[HSE06] m-HfO2, Ni-for-Hf substitution (Ni_Hf), charge +2, spin 1, about C1 symmetry, nucleus: O with 1 Ni at 1.94 Å and 2 Hf at 2.33 to 2.48 Å, with the most spin (remark: a lower, rearranged state exists): oxygen-17 hyperfine interaction tensor eigenvalue closest to zero = 31.2 MHz, ¹⁷O principal hyperfine coupling constant (middle by magnitude) = 33.7 MHz, oxygen-17 hyperfine interaction tensor eigenvalue farthest from zero = -160 MHz, A_iso^core(¹⁷O) = 61.5 MHz